DFT results

| Crystal | Space group | Case | Theory | Remark | Result |
|---|---|---|---|---|---|
| Sc₂Mo₃Si₄ | Pnma | - | DFT-r2SCAN | - | G-modulus 110 GPa; Young's modulus 274 GPa |
| ZrNi₈Zn₅Ga₂Al₂ | Amm2 | - | DFT-r2SCAN | - | volume 13 A^3/atom |
| Hf₂TaB₂ | P4/mbm | spin-paired calculation | DFT-r2SCAN | - | density 13.40 g/cc; cohesive energy per atom 7.17 eV atom⁻¹; electronic density of states at the Fermi level N(E_F) 0.70 per eV per atom |
| Rh2Ti2V2N3 | P-3m1 | - | DFT-r2SCAN | the magnetic order is undecided | magnetization M 0.0 μB/atom |
| Ir2Pt2Ga3Ge4 | R-3m | - | DFT-r2SCAN | - | formation energy from the elements -0.4 eV atom⁻¹ |
| Na₆O(SO₄)₂ | Fm3̄m | - | DFT-PBEsol | - | volume 13 A^3/atom |
| rock-salt YN | Fm3̄m | - | the study of doping limits (r2SCAN, against HSE06's band edges) | - | n-type doping limit (E_CBM − E_F) -2.44 eV; p-type pinning level E_pin − E_VBM 0.07 eV; minimum of the electron and hole doping limits -2.44 eV |
| AuReN₂(101) surface | P4₂/mmc | - | DFT-r2SCAN | - | surface energy 0.4 J/m2 |
| CaSiP₂ | I4̄2d | - | DFT-r2SCAN | - | formation energy from the elements -0.8 eV atom⁻¹ |
| RbHgBr₃ | P4/mmm | - | DD-RSH-CAM with spin-orbit coupling | - | theoretical VBM–CBM gap 2.9 eV |
| Lu₂Ti₂O₅Se₂ | R3m | - | DFT-HSE06 | - | theoretical VBM–CBM gap 0.0 eV |
| Tb₄Ga₁₃ | P4/mmm | - | DFT-r2SCAN | - | bulk modulus B 71 GPa |
| BiMnSbSeS3 | Cmc21 | - | r2SCAN+rVV10 | - | bulk modulus B 33 GPa |
| Ni₄₃Au₁₄Al₂ | P3̄ | - | DFT-r2SCAN | - | formation energy from the elements 0.0 eV atom⁻¹ |
| GaTa₄Te₈ | R3m | - | DFT-r2SCAN | - | density 8.55 g/cc; formation energy with respect to competing phases 14 meV atom⁻¹; cohesive energy per atom 4.46 eV atom⁻¹ |
| TaPd17Zn7Al7 | F-43m | (110) surface, slab: large | DFT-r2SCAN | - | r²SCAN adsorption energy of H -0.38 eV; r²SCAN adsorption energy of N -1.38 eV; E_ads(H) − E_ads(N) (r2SCAN) 1.00 eV |